Computed values

According to r2SCAN+SOC, silver gallium germanium sulfide in P1 has a spin-splitting energy ΔE (VB) of 5 meV and a conduction-band spin splitting of 0.00 meV.
According to r2SCAN+SOC, C6O2F4 in P21/c has a spin-splitting energy ΔE (VB) of 0.00 meV, a VB spin-splitting coefficient α of 0.00 eV Å, a conduction-band spin splitting of 0.00 meV and a conduction-band spin-splitting coefficient α of 0.00 eV Å.
According to r2SCAN+SOC, ReSbO<sub>2</sub>F<sub>8</sub> in P2<sub>1</sub>/c has a spin-splitting energy ΔE (VB) of 0.00 meV, a VB spin-splitting coefficient α of 0.00 eV Å, a conduction-band spin splitting of 0.00 meV and a conduction-band spin-splitting coefficient α of 0.00 eV Å.
At the r2SCAN+SOC level, C<sub>11</sub>H<sub>8</sub>N<sub>2</sub> in Cc shows a spin-splitting energy ΔE (VB) of 0.00 meV and a conduction-band spin splitting of 0.00 meV.
At the r2SCAN+SOC level, MgAl<sub>2</sub>Si<sub>6</sub>O<sub>16</sub> in P1 shows a spin-splitting energy ΔE (VB) of 3 meV and a conduction-band spin splitting of 0.00 meV.
According to r2SCAN+SOC, C15H18ClF2NO in C2 has a spin-splitting energy ΔE (VB) of 16 meV and a conduction-band spin splitting of 0.00 meV.
According to r2SCAN+SOC, BaHfBr<sub>6</sub> in C2/m has a spin-splitting energy ΔE (VB) of 0.00 meV, a VB spin-splitting coefficient α of 0.00 eV Å, a conduction-band spin splitting of 0.00 meV and a conduction-band spin-splitting coefficient α of 0.00 eV Å.
According to r2SCAN+SOC, ordered Mg<sub>0.75</sub>Cd<sub>0.25</sub>Po in P-43m has a spin-splitting energy ΔE (VB) of 0.00 meV and a conduction-band spin splitting of 0.00 meV.
At the r2SCAN+SOC level, Pb<sub>4</sub>IF<sub>7</sub> in Cmcm shows a spin-splitting energy ΔE (VB) of 0.00 meV, a VB spin-splitting coefficient α of 0.00 eV Å, a conduction-band spin splitting of 0.00 meV and a conduction-band spin-splitting coefficient α of 0.00 eV Å.
According to r2SCAN+SOC, CaAgBiSe3 in P21/m has a spin-splitting energy ΔE (VB) of 0.00 meV, a VB spin-splitting coefficient α of 0.00 eV Å, a conduction-band spin splitting of 0.00 meV and a conduction-band spin-splitting coefficient α of 0.00 eV Å.
At the r2SCAN+SOC level, PbScO<sub>2</sub>F in P4mm shows a spin-splitting energy ΔE (VB) of 11 meV, a conduction-band spin splitting of 100 meV and a conduction-band spin-splitting coefficient α of 0.94 eV Å.
At the r2SCAN+SOC level, ordered Cs<sub>0.4</sub>Rb<sub>0.6</sub>Br in C2/m shows a spin-splitting energy ΔE (VB) of 0.00 meV, a VB spin-splitting coefficient α of 0.00 eV Å, a conduction-band spin splitting of 0.00 meV and a conduction-band spin-splitting coefficient α of 0.00 eV Å.